Ru2Al3 (I4/mmm), free-standing 1.43 nm thick (001) film, 10 atomic layers, both faces Al-terminated and cut 1.26 Å above the next Ru layer, 300 K, current along [010], by projection on atomic spheres by r2SCAN meta-GGA => ballistic conductance projected onto layer 1 from the top (Al), normalised to the total 2.0 %, ballistic conductance projected onto layer 2 from the top (Ru), normalised to the total 25.7 %, ballistic conductance projected onto layer 3 from the top (Al), normalised to the total 1.1 %, ballistic conductance projected onto layer 4 from the top (Ru), normalised to the total 19.3 %, ballistic conductance projected onto layer 5 from the top (Al), normalised to the total 1.9 %, ballistic conductance projected onto layer 6 from the top (Al), normalised to the total 1.9 %
non-crystalline In–Ga–Zn oxide with [In]:[Ga]:[Zn] = 3:2:1, Zn atom (bonded to 4 O; to 5 O without the defect; 2.50 Å from the defect) at an O vacancy with one H 2.3 Å away (charge -1; as H on metal; the missing O was bonded to 2 In and 2 Ga; the metals nearest to the vacant site are In at 1.8 Å, Ga at 2.2 Å, In at 2.4 Å, Ga at 2.4 Å and In at 2.8 Å) by r2SCAN meta-GGA (remark: not checked against measurements; a learned potential made the glass; metals trap two of the electrons, and in HSE06 such forms are almost never as stable as charge +1; without the cell's charged background, about 0.2 eV higher per unit of positive charge; with the core hole its sign may differ) => initial-state ΔBE(Zn 1s) vs. the Zn mean in the defect-free film 0.50 eV, ΔEB(Zn 1s, initial state) with respect to the same site in the defect-free cell 0.45 eV
4H-SiC, rhodium-for-carbon substitution, 4H, C k site, -1 charge state, off-center Rh by HSE06 (partly with r2SCAN force constants) + T-matrix (remark: not checked against measurements; the defect's scattering is probably a little low; a charged defect's resonance can depend on the cell's size; from a small supercell, whose images affect the defect strongly) => frequency of the lowest phonon-scattering resonance, sharp or broad, determined from scattering phase shifts 4.5 THz
interfacial Ir in the Cu(111)/Si3N4(0001) coincidence interface (beta polymorph of Si3N4), one solute atom per 0.50 nm², with Si3N4 strained -0.3% and -0.3% to fit a 9:1 surface-cell match at 0° rotation by DFT (PBEsol) (remark: the same calculation in r2SCAN missed its lab check; an idealized interface, with no sites tried inside the Si3N4; the conductor would break within itself first; the fracture surfaces are metastable) => Rice-Wang embrittlement energy per solute atom, signed negative for embrittlers and positive for cohesion enhancers, solute ending up on the Cu fracture surface 0.37 eV
clean Al(111) surface after addition of 10.9 Br/nm², recoil ejection of AlBr2 from the surface, outward momentum normal to the surface imparted to the entire AlBr2 moiety, attached via 2 Al–Br bonds with its Al lying 2.06 Å beneath the topmost atom, 0.83 nm² simulation cell, 0 K by r2SCAN molecular dynamics (remark: this method missed its lab check on differences between elements' cohesive energies; may be off, as the trajectory didn't conserve energy well; may be lower, as a weaker kick's trajectory was cut short; the threshold for a recoil of one of its atoms alone could be quite different) => recoil threshold Eth, Al removed as AlBr3 1.80 eV
SiH3Cl on NiSi(111) (Ni/Si termination) precovered by N,N′-dimethylacetamidinate at 1.9 per nm², 1.54 nm² cell, Me-amd: N,N'-dimethylacetamidinate by r2SCAN+rVV10//rev-vdW-DF2 (remark: the same calculation in rev-vdW-DF2 missed its lab check on clean surfaces; an adsorbed state may be short-lived; the search may have missed a lower arrangement of the layer) => adsorption energy ΔE_ads (exothermic negative) -0.44 eV
V_O near the nitrided SiO2/polar-face 4H-SiC interface, 5.6 Å into the amorphous SiO2 from interface 1, the Si face, (0001), of 4H-SiC against nitrided SiO2, total charge 0, reaction: Si-Si + HF → Si-F + H-Si by r2SCAN meta-GGA (remark: one path at one site in one model; may include a change elsewhere in the stack; more than one step, with one saddle converged; only H's modes are counted; not checked against measurements) => ZPE(TS) − ZPE(initial state), H isotope -0.152 eV, ZPE correction to the forward barrier (D) -0.107 eV, zero-point energy correction to the reverse barrier for hydrogen -0.104 eV, ΔE_ZPE,rev (D) -0.073 eV, zero-point energy of the products minus that of the reactants, with hydrogen -0.048 eV, zero-point energy correction to the reaction energy, with deuterium -0.034 eV
4H-SiC (P63mc) doped with 3.8×10²⁰ cm⁻³ In (0.781% of the C sublattice), periodic supercell, dopant charge state q = 0, h site next to 4 Si, undoped r2SCAN cell parameters, site point group 3m, SOC not included by LAK on r2SCAN geometries (remark: not checked against measurements; another form is close in energy, and other methods may prefer it) => band velocity relative to the undoped band's, corrected for the dopant array's band folding, valence band, at the level one hole per dopant would reach 0.97, unfolded valence-band spectral weight retained at the filling level for one hole per dopant atom 84 %, In orbital weight in the valence band at EF for one hole per dopant 0.1 %, percentage of valence-band character on the replaced atom in the pristine host at the Fermi energy set by one hole per dopant 0.6 %
Cl-exchanged Ge(110):H (one H per top Ge atom) with 6.6 H per nm² converted to Cl, 1.36 nm² surface cell by r2SCAN+rVV10 (remark: this method missed its lab check on level shifts) => valence band maximum of the slab's upper half relative to vacuum -5.98 eV, conduction band minimum of the slab's upper half relative to vacuum -4.94 eV
α-Al2O3 (R-3c), N on O's site next to Zr on Al's site, charge -1, C1 symmetry, local vibrational mode: the only one by PBEsol at r2SCAN's lattice (remark: its lab check passed, but had no case like this; may lie within the host's longitudinal optical band) => ω_harm 901 cm-1
monoclinic HfO2, hydrogen–titanium complex (H(i)–Ti(Hf)), spin magnetic moments of 0 and 1 μB in charge states +1 and 0, respectively, metastable in charge state +1 by r2SCAN meta-GGA (remark: such values missed their lab check) => relaxation energy in charge state +1, from the equilibrium geometry of charge state 0 0.92 eV, Huang–Rhys factor in charge state +1, starting from the geometry of charge state 0 17, ħΩ (charge +1, +1/0 configuration coordinate) 46 meV, relaxation energy in charge state 0, from the equilibrium geometry of charge state +1 0.92 eV, Huang–Rhys factor in charge state 0, starting from the geometry of charge state +1 18, ħΩ (charge 0, +1/0 configuration coordinate) 44 meV
Pbca HfO2 doped with 3.12% Sr on the cation sublattice, with 1.56% charge-compensating plus 1.56% uncompensated vacancies on the O sublattice, stress-free, Hf31SrO62 SQS supercell, one configuration by r2SCAN+rVV10 => Sr effective coordination number 6.5, average bond length of Sr 2.468 Å, Hf effective coordination number 6.6, average bond length of Hf 2.126 Å, O effective coordination number 3.4, average bond length of O 2.127 Å
ferroelectric NbLiO3, manganese-for-lithium substitution by G₀W₀@r2SCAN + r2SCAN relaxation energies (remark: less sure for a partly filled d or f shell; an unsure finite-size correction; the carriers may be the host's own; a charge may not be stable; the host's gap is unsure; a doubtful quasiparticle; not converged with the cell's size; not checked against measurements) => E(6+/5+) - E_VBM 0.47 eV
a Ga dangling bond (backed by two As and one O) with Mg in place of the Ga near the interface of Al2O3 on cation-terminated In0.5Ga0.5As(001), 0.3 Å into the In0.5Ga0.5As from interface 2, the lower cation-terminated (001) face of In0.5Ga0.5As against Al2O3 by r2SCAN meta-GGA (remark: one site in one model; shallow levels aren't counted; the defect moves or rebonds away from this site) => charge state with the lowest formation energy at every Fermi level in the In0.5Ga0.5As gap 0.00 e
gaseous RhCp(CO)(PMe3), name: carbonyl(cyclopentadienyl)(trimethylphosphine)rhodium by G0W0@ωB97X-D3(BJ)//ωB97X-D3(BJ) (remark: not checked against measurements) => negative of the energy of occupied level 1 relative to vacuum, counted from the highest, degenerate levels grouped 6.6 eV, negative of the energy of occupied level 2 relative to vacuum, counted from the highest, degenerate levels grouped 7.4 eV, negative of the energy of occupied level 3 relative to vacuum, counted from the highest, degenerate levels grouped 8.2 eV, negative of the energy of occupied level 4 relative to vacuum, counted from the highest, degenerate levels grouped 8.7 eV, negative of the energy of occupied level 5 relative to vacuum, counted from the highest, degenerate levels grouped 9.1 eV, negative of the energy of occupied level 6 relative to vacuum, counted from the highest, degenerate levels grouped 9.7 eV
gallium zinc oxide (amorphous, 1 Ga per 1 Zn), Ga atom (bonded to 4 O at 1.81 to 1.88 Å) (the higher in coupling of 2 such), sample 7, generated by quenching, no defect introduced by LAK on r2SCAN geometries (remark: such values missed their lab check; a learned potential made the glass) => ⁷¹Ga quadrupolar coupling constant C_Q 16.4 MHz
In_Al near the a-Al2O3/a-InGa3Zn2O8 interface, 4.8 Å into the amorphous Al2O3 from interface 2, at a site bonded to 5 O, Fermi level at the VBM of amorphous InGa3Zn2O8, against tetragonal In and fcc Al by HSE06 hybrid DFT (remark: one site in one model; a hybrid's energy for a metal is a doubtful reference; not checked against measurements) => formation energy of the 0 charge state 3.70 eV
F penetration into TiSi(210) (Si/Ti termination), axes b < c < a, the most weakly bound atom of an adsorbed layer of 5.1 F atoms/nm² (5 per cell), with the others left on the surface, from its most stable site up to 2.15 Å deep to that 2.15 to 4.3 Å deep by r2SCAN+rVV10 on rescaled rev-vdW-DF2 geometries (remark: not checked against measurements) => overall barrier height excluding zero-point energy 1.69 eV
SiH3Cl adsorbed on Si-terminated CoSi2(111) precovered with 1.3 iPr-amd per nm², 1.49 nm² cell, iPr-amd: N,N'-diisopropylacetamidinate by optB88-vdW//rev-vdW-DF2 (remark: the same calculation in rev-vdW-DF2 missed its lab check on clean surfaces; the clean surface's cell may differ in width) => E_ads − E_ads(clean surface), positive if weaker -0.13 eV
[Ce(C2H6O7P2)(H2O)6]⁺(aq) = [Ce(C2H5O7P2)(H2O)6](aq) + H⁺(aq), ligand, in any protonation state: 1-hydroxyethane-1,1-diphosphonate by PBE0-D3(BJ)/SMD//B3LYP-D4 with 12 explicit outer waters (remark: the same calculation in ωB97M-V/SMD missed its lab check; the method's mean absolute error on like measurements is 2.2 log units) => −log Ka at 25 °C 3.4
Si replacing one Ge atom in isolated 1L puckered GeSe by r2SCAN+rVV10 => lowest-energy charge state for a mid-gap Fermi level 0.00 e
one C atom on free-standing graphene with a Stone-Wales defect, at the transition state for passing through by r2SCAN+rVV10 (remark: bonds of the sheet break open; changing places with one of the sheet's atoms may be far easier) => frozen-sheet ν̃_harm of the highest guest mode 976 cm-1, 2nd highest harmonic vibrational frequency of the guest (sheet fixed) 740 cm-1, harmonic frequency of the adsorbate's 3rd highest mode (substrate held fixed) 401 cm-1
a shorted capacitor of wurtzite AlN (0001) between Ti-ended TiN(111) electrodes, 8 cation planes thick, rock-salt TiN strained to fit the film, abrupt single-domain model, with 2/3 N added for each outermost cation at its top interface, polarized toward the top interface, planes counted from the interface that the polarization points away from by r2SCAN+rVV10 (remark: not checked against measurements) => out-of-plane polar displacement of cations relative to anions in cation layer 7 0.60 Å, out-of-plane polar displacement of cations relative to anions in cation layer 8 0.61 Å
platinum impurity at the CSL Σ5 (210)[001] symmetric tilt boundary in fcc rhodium, A = 0.81 nm² per solute by r2SCAN meta-GGA (remark: only its sign was checked against measurements; the host has moments that may be an artifact) => Rice-Wang strengthening energy per solute atom (positive = strengthening, negative = embrittling), solute in its most stable site on either fracture surface -0.10 eV, work of separation with solute minus that without, per area (solute at the most stable site of either fracture surface) -0.02 J/m2
Hf in fcc Cu at the Σ = 11 symmetric tilt boundary, GB plane (113), rotation axis [1-10], A = 0.85 nm² per solute by DFT (PBEsol) (remark: only its sign in r2SCAN was checked against measurements) => Rice-Wang embrittlement energy per solute atom, signed negative for embrittlers and positive for cohesion enhancers, solute not redistributed after cleavage 0.55 eV
reaction Ru(EtCp)(dmpd)* → Ru(CH3C(CH2)CHC(CH2)CH2)(EtCp)* + H* on Ru(10-15) precovered with 5.9 NH per nm², 1.69 nm² cell, dmpd: 2,4-dimethylpentadienyl by harmonic transition-state theory on r2SCAN+rVV10//rev-vdW-DF2 (remark: the same calculation in rev-vdW-DF2 missed its lab check on clean surfaces' barriers; the layer rearranges into a higher form than its reference, and a lower one may exist; the barrier may be far too high, as the path may not begin at the reactant's lowest pose; the search may have missed a lower arrangement of the layer; may be too fast, as any rise to the separated fragments isn't counted) => log10 of the forward rate coefficient in s⁻¹ at 200 °C 0.1, log10 of the forward rate coefficient in s⁻¹ at 300 °C 2.3, log10 of the forward rate coefficient in s⁻¹ at 400 °C 3.8
indium zinc oxide (amorphous, 2 In per 1 Zn), O atom (bonded to 4 In; 3.71 Å from the defect) at an O vacancy (charge +2; the missing O was bonded to 2 In and 2 Zn; nearest metals Zn at 2.1 Å, In at 2.4 Å, Zn at 2.5 Å, In at 2.7 Å and In at 3.2 Å) by HSE06 on r2SCAN geometries (remark: such values missed their lab check; a learned potential made the glass; the sign means little, as η is near 1) => C_Q(¹⁷O) 2.14 MHz
substitutional Pd on the Si site 0.6 Å below the Ni-terminated δ-Ni2Si(100) surface, lattice parameters b < a < c by r2SCAN+rVV10 on rescaled rev-vdW-DF2 geometries (remark: the same calculation in rev-vdW-DF2 missed its lab check on pure metals; the clean slab may be magnetic) => E_sub (Pd replacing Si, solid Pd and Si as references) 2.45 eV
indium gallium oxide (amorphous, 1 In per 1 Ga), O atom (bonded to 3 In and 1 Ga at 1.90 to 2.38 Å), sample 8, generated by quenching, no defect introduced by r2SCAN with semicore states (remark: such values missed their lab check; a learned potential made the glass) => C_Q(¹⁷O) -3.90 MHz
RuAl (Pm-3m), Y on Ru's site by r2SCAN meta-GGA => net Bader charge of yttrium 1.35 e, Y magnetic moment 0 Bohr magnetons, Ω_rel 14.7 Å³, nearest Y–Al separation 2.83 Å, nearest Y–Ru separation 2.90 Å
α-quartz SiO2, lithium–zirconium complex (Li(i)–Zr(Si)), most stable configuration of each charge state by HSE06 hybrid DFT (remark: not checked against measurements) => change in charged-state formation energy at EF = VBM, q = +1, hydrostatic ΔV/V = -1.5% 70 meV, change in charged-state formation energy at EF = VBM, q = +1, hydrostatic ΔV/V = +1.5% -61 meV, strain-induced shift in formation energy under -2% in-plane biaxial strain on (001), q = +1, EF = E_VBM 215 meV, strain-induced shift in formation energy under +2% in-plane biaxial strain on (001), q = +1, EF = E_VBM -162 meV, E_form(ε = -1%) − E_form(ε = 0), uniaxial σ ∥ [100], q = +1, EF = EV, lowest-energy orientation -18 meV, E_form(ε = +1%) − E_form(ε = 0), uniaxial σ ∥ [100], q = +1, EF = EV, lowest-energy orientation -69 meV
NbSi2 (No. 180), unsupported 1.76-nm-thick nanosheet with (0001) faces, made, thickness of 8 atomic planes by PBEsol + non-self-consistent spin-orbit coupling on rescaled r2SCAN geometries => g(EF), electronic density of states per atom at the Fermi level 0.614 states/(eV atom)